When n-type conduction in orthorhombic lead dichloride is calculated with r2SCAN + SOC, the Seebeck coefficient at 300 K (doping 1e+18 per cm³) is -677 μV/K, the Seebeck coefficient at 300 K (doping 1e+19 per cm³) is -479 μV/K, the Seebeck coefficient at 300 K (doping 1e+20 per cm³) is -286 μV/K and the Seebeck coefficient at 300 K (doping 1e+21 per cm³) is -120 μV/K.
When free holes in Na4SnO3 (Cc) is calculated with HSE06 + SOC, the Seebeck coefficient at 300 K (doping 1e+18 per cm³) is 606 μV/K, the Seebeck coefficient at 300 K (doping 1e+19 per cm³) is 408 μV/K, the Seebeck coefficient at 300 K (doping 1e+20 per cm³) is 218 μV/K and the Seebeck coefficient at 300 K (doping 1e+21 per cm³) is 76 μV/K.
We ran hybrid DFT (HSE06) on n-type conduction in C-type erbium disilicate and found that its Seebeck coefficient at 300 K (doping 1e+18 per cm³) is -401 μV/K, its Seebeck coefficient at 300 K (doping 1e+19 per cm³) is -211 μV/K and its Seebeck coefficient at 300 K (doping 1e+20 per cm³) is -68 μV/K.
We ran r2SCAN + SOC on holes in AgSnAsTe3 (P21/m) (remark: The undoped crystal's own electrons and holes change the coefficient by 10 μV/K or more up to 10¹⁹ per cm³ at 600 K and up to 10²⁰ at 900 K, and the second set's often at heavier doping and lower temperature too. Those values, of which some even have their sign reversed, hang on the gap, and on giving electrons and holes the same relaxation time. r2SCAN usually makes a gap too narrow. HSE06 gives these bands a gap of 0.54 eV) and found that its Seebeck coefficient at 300 K (doping 1e+18 per cm³) is 538 μV/K, its Seebeck coefficient at 300 K (doping 1e+19 per cm³) is 345 μV/K, its Seebeck coefficient at 300 K (doping 1e+20 per cm³) is 170 μV/K and its Seebeck coefficient at 300 K (doping 1e+21 per cm³) is 25 μV/K.
We ran HSE06 + SOC on free holes in BaAgSb (P6_3/mmc) and found that its Seebeck coefficient at 300 K (doping 1e+18 per cm³) is 238 μV/K, its Seebeck coefficient at 300 K (doping 1e+19 per cm³) is 88 μV/K and its Seebeck coefficient at 300 K (doping 1e+20 per cm³) is 39 μV/K.
We ran HSE06 + SOC on free holes in TiSnO4 (Cm) and found that its Seebeck coefficient at 300 K (doping 1e+18 per cm³) is 555 μV/K, its Seebeck coefficient at 300 K (doping 1e+19 per cm³) is 358 μV/K, its Seebeck coefficient at 300 K (doping 1e+20 per cm³) is 172 μV/K and its Seebeck coefficient at 300 K (doping 1e+21 per cm³) is 51 μV/K.
When n-type conduction in AgNbS3 (Cmcm) is calculated with r2SCAN + SOC (remark: The undoped crystal's own electrons and holes change the coefficient by 10 μV/K or more up to 10²⁰ per cm³ at 300 K, up to 10²⁰ at 600 K and up to 10²⁰ at 900 K, and the second set's often at heavier doping and lower temperature too. Those values, of which some even have their sign reversed, hang on the overlap, and on giving electrons and holes the same relaxation time. r2SCAN can close a real gap. HSE06 gives these bands a gap of 0.29 eV), the Seebeck coefficient at 300 K (doping 1e+18 per cm³) is 17 μV/K, the Seebeck coefficient at 300 K (doping 1e+19 per cm³) is 5 μV/K, the Seebeck coefficient at 300 K (doping 1e+20 per cm³) is -63 μV/K and the Seebeck coefficient at 300 K (doping 1e+21 per cm³) is -29 μV/K.
We ran HSE06 + SOC on free holes in antifluorite rubidium telluride (remark: The holes are so heavy that they may hop rather than move in bands, which the calculation assumes) and found that its Seebeck coefficient at 300 K (doping 1e+18 per cm³) is 723 μV/K, its Seebeck coefficient at 300 K (doping 1e+19 per cm³) is 525 μV/K, its Seebeck coefficient at 300 K (doping 1e+20 per cm³) is 328 μV/K and its Seebeck coefficient at 300 K (doping 1e+21 per cm³) is 144 μV/K.
We ran r2SCAN + SOC on n-type conduction in CsGa3 (I-4m2) (remark: The undoped crystal's own electrons and holes change the coefficient by 10 μV/K or more up to 10¹⁹ per cm³ at 600 K and up to 10²⁰ at 900 K, and the second set's often at heavier doping and lower temperature too. Those values, of which some even have their sign reversed, hang on the gap, and on giving electrons and holes the same relaxation time. r2SCAN usually makes a gap too narrow. HSE06 gives these bands a gap of 0.43 eV) and found that its Seebeck coefficient at 300 K (doping 1e+18 per cm³) is -424 μV/K, its Seebeck coefficient at 300 K (doping 1e+19 per cm³) is -242 μV/K, its Seebeck coefficient at 300 K (doping 1e+20 per cm³) is -100 μV/K and its Seebeck coefficient at 300 K (doping 1e+21 per cm³) is -32 μV/K.
We ran HSE06 + SOC on free holes in Bi4Te3Se3 (Cm) and found that its Seebeck coefficient at 300 K (doping 1e+18 per cm³) is 444 μV/K, its Seebeck coefficient at 300 K (doping 1e+19 per cm³) is 291 μV/K, its Seebeck coefficient at 300 K (doping 1e+20 per cm³) is 132 μV/K and its Seebeck coefficient at 300 K (doping 1e+21 per cm³) is 19 μV/K.
When holes in BiBO3 (P21/c) is calculated with r2SCAN + SOC, the Seebeck coefficient at 300 K (doping 1e+18 per cm³) is 520 μV/K, the Seebeck coefficient at 300 K (doping 1e+19 per cm³) is 324 μV/K, the Seebeck coefficient at 300 K (doping 1e+20 per cm³) is 147 μV/K and the Seebeck coefficient at 300 K (doping 1e+21 per cm³) is 52 μV/K.
When electrons in C12H12CdCl2N2O2 (P-1) is calculated with HSE06 + SOC, the Seebeck coefficient at 300 K (doping 1e+18 per cm³) is -605 μV/K, the Seebeck coefficient at 300 K (doping 1e+19 per cm³) is -407 μV/K, the Seebeck coefficient at 300 K (doping 1e+20 per cm³) is -217 μV/K and the Seebeck coefficient at 300 K (doping 1e+21 per cm³) is -55 μV/K.